Computed values

HISS run on Co2HfSi2 (space group I4/mmm), La_Hf center, site fraction 1/5 finished: average DOS within approximately ±0.4 eV of the Fermi level = 0.254 states/eV per atom
r2SCAN+SOC run on Mg3Pd (space group P63/mmc), (11-20) surface, 11.5 Å film finished: calculated energy band gap = 0.0 eV
r2SCAN+SOC run on MgZrGa6 (space group P4/mmm), neutral V_Zr center, 32-atom simulation cell finished: average DOS within approximately ±0.4 eV of the Fermi level = 0.359 states/eV per atom
HSE06 run on ScHfZr2N4 (space group P2/m), neutral Hf_Sc center, 32-atom supercell, elemental reference states (remark: doubtful: it includes the strain energy of another functional's geometry) finished: ΔE_f = 0.8 eV
r2SCAN run on wurtzite GaAs (space group P63mc), Ta substituting for Ga, 1 in 24 finished: substitution energy E_sub = 2.3 eV
r2SCAN run on (10-10)-oriented Ca3PdAl3Ge2 surface (space group P-62m), thickness t = 18.0 Å finished: surface energy per unit area = 1.1 J m⁻²
PBEsol run on BaGaSnH (space group P3m1) finished: calculated E_g^dir = 0.317 eV
PET-OMat-S (machine-learned potential) run on (010)-oriented Co2Ni3As2 surface (space group Ibam), thickness t = 11.0 Å finished: surface energy per unit area = 1.9 J m⁻²
optPBE-vdW run on TaNbNi6 (space group Cmmm) finished: average DOS within approximately ±0.4 eV of the Fermi level = 0.481 states/eV per atom
PBEsol run on TlInB2O6 (space group R-3) finished: atomic volume = 11 Å3/atom
PBEsol run on KGeF2Cl (space group P21/m), (010) surface, 11.7 Å film finished: surface energy per unit area = 0.1 J m⁻²
r2SCAN run on CoNiCu3Al5 (space group P4mm), neutral V_Cu center (site 1 of 3), 40-atom simulation cell finished: average outward displacement of the defect's nearest neighbors = -0.043 angstrom, maximum host-atom displacement Δr_max = 0.104 angstrom
LDA run on BaBr2F8 (space group I-4), Cl substituting for F (site 2 of 4), 1 in 32 (remark: doubtful: it includes the strain energy of another functional's geometry) finished: substitution energy E_sub = 2.0 eV
PBEsol run on Pd5Au3 (space group Cmmm) finished: average DOS within approximately ±0.4 eV of the Fermi level = 1.179 states/eV per atom, Hill-averaged shear modulus G_H = 49.25 GPa, polycrystalline Young's modulus (Hill) = 136.2 GPa, Γ-point frequency of the computational cell's topmost phonon branch = 202.6 cm⁻¹, Voigt-Reuss-Hill Poisson ratio ν_VRH = 0.383, polycrystalline longitudinal sound velocity = 4.143 km/s
HSE06 run on W2Ni5Pt (space group Fmmm), close pair (remark: doubtful: it includes the strain energy of another functional's geometry) finished: binding energy E_b of the defect pair (negative for attraction) = 0.298 eV
TM run on Sr2Ir3Rh (space group R-3m) finished: average DOS within approximately ±0.4 eV of the Fermi level = 0.969 states/eV per atom
N12 run on BaPdCuSb2 (space group P4/nmm), neutral C interstitial, 30-atom cell, from the pure elements (remark: doubtful: it includes the strain energy of another functional's geometry) finished: ΔE_f = 3.1 eV
WC run on (10-11)-oriented Sr4In2Ga surface (space group R-3m), thickness t = 9.5 Å finished: calculated energy band gap = 0.0 eV
r2SCAN+SOC run on TiRuIrSn (space group I-4m2), Bi_Sn center, site fraction 1/8 finished: average DOS within approximately ±0.4 eV of the Fermi level = 0.341 states/eV per atom
TM run on NbWRuCo5 (space group Pmm2), neutral V_Nb center, 32-atom supercell, elemental reference states (remark: doubtful: it includes the strain energy of another functional's geometry) finished: ΔE_f = 4.5 eV
MACE-MPA-0 (machine-learned potential) run on Li2SrSe2 (space group P-3m1) finished: elastic modulus C44 = 27.18 GPa, Voigt-Reuss-Hill Poisson ratio ν_VRH = 0.220, polycrystalline longitudinal sound velocity = 4.475 km/s, polycrystalline shear wave velocity = 2.682 km/s, Debye temperature from elastic wave velocities = 307.4 K
r2SCAN+SOC run on (100)-oriented Ta2Al3 surface (space group Fdd2), thickness t = 4.6 Å (remark: doubtful: it includes the strain energy of another functional's geometry) finished: surface energy per unit area = 1.8 J m⁻²
HISS run on Sn3Ge2Si7 (space group Cm), As substituting for Ge (next to 4 Si), 1 in 6 finished: average DOS within approximately ±0.4 eV of the Fermi level = 0.158 states/eV per atom
HSE06 run on Si11C (space group P3m1), Ge_C center, site fraction 1/4 finished: average DOS within approximately ±0.4 eV of the Fermi level = 0.056 states/eV per atom
HISS+SOC run on Al2Te5 (space group C2/m), nanosheet, 1-layer slab finished: VBM depth below vacuum = 5.5 eV
r2SCAN run on Li3YAs2 (space group P-3m1) finished: formation energy = -1.2 eV atom⁻¹
r2SCAN run on Gd2CuPtAl8Ge4 (space group C2/m) finished: net spin moment = 0.9 μB per atom
HISS run on NbCr2Se6 (space group C2/m), nanosheet, 2L (remark: doubtful: this k-mesh is coarse for a metal) finished: work function φ = 6.3 eV
HSE06 run on SrPdSb (space group P63/mmc), (11-20) surface, 9.0 Å film finished: work function φ = 4.0 eV
HSE06 run on SrSc2In3 (space group P4/mmm), neutral Sc_Sr center, 24-atom supercell, elemental reference states (remark: doubtful: it includes the strain energy of another functional's geometry) finished: ΔE_f = 0.4 eV
r2SCAN+SOC run on Na2CdSTe (space group P3m1) finished: calculated E_g^dir = 1.662 eV
PBEsol run on IrIn2BiO8 (space group Cmmm), (010) surface, 6.9 Å film (remark: not the ground state) finished: surface energy per unit area = 0.5 J m⁻²